Computed values

Task: estimate the HSE06 hybrid DFT result for Mo on Ti's site in rutile TiO2 [P42/mnm] (charge -1, spin 3/2, about D2h symmetry, nucleus: Ti with 6 O at 1.92 to 2.00 Å, 3.56 Å from the atom with the most spin, mean of 4 alike) (remark: hardly checked against measurements for such a metal; much of the isotropic part may be the PAW potential's error; the orbital term is left out, and may be large).
Answer: ⁴⁷Ti isotropic hyperfine coupling constant -0.62 MHz

Task: estimate the PBEsol on HSE06 geometries result for the Al-Ti pair (Al<sub>Zr</sub>–Ti<sub>Hf</sub>) in ordered Hf<sub>0.5</sub>Zr<sub>0.5</sub>O<sub>2</sub> [Pc] (polar orthorhombic phase, Hf and Zr in alternate (001) planes, charge -2, spin 1/2, about C1 symmetry, nucleus: Ti with 6 O at 2.02 to 2.20 Å, part of the defect and with the most spin) (remark: transition-metal guests' couplings missed their lab check; much of the isotropic part may be the PAW potential's error; the orbital term is left out, and may be large).
Answer: ⁴⁷Ti isotropic hyperfine coupling constant 30.7 MHz

Task: estimate the PBEsol on HSE06 geometries result for the Ti-vacancy pair (Ti<sub>Hf</sub>–Vac<sub>O</sub>) in ferroelectric orthorhombic HfO<sub>2</sub> (charge -2, spin 1, on the O site with 4 Hf at a mean 2.18 Å, about C1 symmetry, nucleus: Ti with 6 O at 2.19 to 2.36 Å, part of the defect and with the most spin) (remark: transition-metal guests' couplings missed their lab check; much of the isotropic part may be the PAW potential's error; the electron may be partly the host's own; the orbital term is left out, and may be large).
Answer: ⁴⁷Ti isotropic hyperfine coupling constant 22.0 MHz

Q: What does PBEsol on HSE06 geometries give for the P-Ti pair (P<sub>Si</sub>–Ti<sub>Si</sub>) in 4H-SiC (4H polytype, charge 0, spin 1/2, on the quasi-cubic site of Si and the quasi-cubic site of Si, about C1 symmetry, nucleus: Ti with 4 C at 2.02 to 2.11 Å, part of the defect and with the most spin) (remark: transition-metal guests' couplings missed their lab check; much of the isotropic part may be the PAW potential's error; the orbital term is left out, and may be large)?
A: The ⁴⁷Ti isotropic hyperfine coupling constant is 15.0 MHz.

Q: What does PBEsol on HSE06 geometries give for the C-Ti pair (C<sub>Si</sub>–Ti<sub>Si</sub>) in beta-Si<sub>3</sub>N<sub>4</sub> (charge +1, spin 1/2, about C1 symmetry, nucleus: Ti with 4 N at 1.85 to 1.97 Å, part of the defect, 3.33 Å from the atom with the most spin) (remark: transition-metal guests' couplings missed their lab check)?
A: The ⁴⁷Ti isotropic hyperfine coupling constant is 0.74 MHz and the ⁴⁷Ti anisotropic hyperfine coupling b (A∥ = a + 2b) is 0.22 MHz.

Task: estimate the DD-PBE0 on HSE06 geometries result for substitutional Ni on the Ti site (Ni<sub>Ti</sub>) in tetragonal TiSrO<sub>3</sub> [I4/mcm] (charge -1, spin 1/2, about C1 symmetry, nucleus: Ti with 6 O at 1.89 to 2.04 Å, 3.89 Å from the atom with the most spin) (remark: hardly checked against measurements for such a metal; some of the distortion may be the host's own).
Answer: ⁴⁷Ti isotropic hyperfine coupling constant -0.92 MHz and ⁴⁷Ti anisotropic hyperfine coupling b (A∥ = a + 2b) 0.09 MHz

Q: What does DD-PBE0 on HSE06 geometries give for substitutional Ti on the Mg site (Ti<sub>Mg</sub>) in periclase (MgO) (charge 0, spin 1, about C2h symmetry, nucleus: Ti with 6 O at 2.14 to 2.19 Å, part of the defect and with the most spin) (remark: transition-metal guests' couplings missed their lab check; much of the isotropic part may be the PAW potential's error; the orbital term is left out, and may be large)?
A: The ⁴⁷Ti isotropic hyperfine coupling constant is 41.2 MHz.